First-principles data

1. substrate-free TiO2 film (tetragonal rutile, P42/mnm) with (001) orientation and 10 layers of cations, 2×2 cell, 2 × (3 O replaced by 2 N) on each face per 84 Å² cell: r2SCAN+rVV10 (remark: not checked against measurements) size of the in-plane polar shift between the cation and anion sublattices in the middle of the film 0.021 angstrom, magnitude of the cation off-centring relative to the anions, perpendicular to the surface, at the centre of the film 0.012 angstrom